Calculated properties

Q: What does Boltzmann equation in PET-OMat, on a structure that the potential relaxed and DFT didn't give for orthorhombic Gd$_{4}$O$_{4}$Se$_{3}$ (Amm2) (temperature: 300) (remark: without scattering by spins)?
A: The mean lattice thermal conductivity at 300 K by the Boltzmann equation in a learned potential is 4.69 W/(m K), the lattice thermal conductivity in its best direction at 300 K by the Boltzmann equation in a learned potential is 6.01 W/(m K), the lattice thermal conductivity in its worst direction at 300 K by the Boltzmann equation in a learned potential is 2.18 W/(m K), the ratio of the best direction's lattice thermal conductivity to the worst's at 300 K by the Boltzmann equation in a learned potential is 2.76, the mean lattice thermal conductivity with one isotope of each element at 300 K by the Boltzmann equation in a learned potential is 4.77 W/(m K) and the lattice thermal conductivity along a at 300 K by the Boltzmann equation in a learned potential is 6.01 W/(m K).

Task: estimate the r²SCAN+rVV10 result for monoclinic Cu$_{2}$PbO$_{2}$ (C2/c).
Answer: formation energy -0.81 eV/atom